First-principles data

Calculations on neutral Ru on the Sn site (Ru_Sn) in Heusler ZrRu₂Sn (32-atom cell, from the pure elements) with DFT-LDA (remark: doubtful: it includes the strain energy of another functional's geometry) yield a formation enthalpy of 3.4 eV.
Calculations on a neutral Te vacancy (V_Te) in Ni₅InTe (space group P4/mmm) (28-atom cell, from the pure elements) with PET-OMAD-S (machine-learned potential) yield a formation enthalpy of 3.6 eV.
With DFT-LDA, we obtain for neutral Te on the Cd site (Te_Cd) (site 4 of 4) in ordered Mg₀.₂Cd₀.₈Se₀.₄Te₀.₆ (space group Cm) (30-atom cell, from the pure elements) (remark: doubtful: it includes the strain energy of another functional's geometry) a formation enthalpy of 2.2 eV.
With HSE06 hybrid DFT, we obtain for a neutral Y vacancy (site 1 of 2) in CaY2HfAs4 (space group P2/m) (32-atom cell, from the pure elements) (remark: doubtful: it includes the strain energy of another functional's geometry) a formation enthalpy of 6.2 eV.